At the PBE level, Y2ZrN2S2 [P-6m2] shows a volume per atom of 19 Å3/atom.
At the MACE-MPA-0 (machine-learned potential) level, AgCuAs2S2 [Pmn21] (+0.5% biaxial strain in the (001) plane) shows a volume per atom of 22 Å3/atom.
At the optB88-vdW level, PtMoTe₄ [P2/m, No. 10] shows an electronic DOS in a window of about ±0.2 eV centered on the Fermi energy of 0.705 states/eV per atom.
At the LDA level, VPt₃Te₈ [P2/m, No. 10] shows a total magnetic moment per atom of 0.2 Bohr magnetons per atom.